Computed values

crystal, system, functional, remark, net Rh growth per cycle at 300 °C [atoms/nm²]
"thermal ALD of Rh on Rh(211) from Rh(MeCp)(chd), then HCOOH", "doses: 10 Pa for 2 s then 100 Pa for 10 s, with 5 s purges, chd: 1,3-cyclohexadiene", a mean-field microkinetic model on optB88-vdW//rev-vdW-DF2 (worse than guessing on published processes), "this model missed its lab check; every site acts as a step edge in the model; the precursor already loosens a ligand as it lands; the model has no sink for the precursor's carbon, so any that stays limits growth; self-limited growth, with solid C favoured; growth that counts as self-limited may still rise with the dose", 29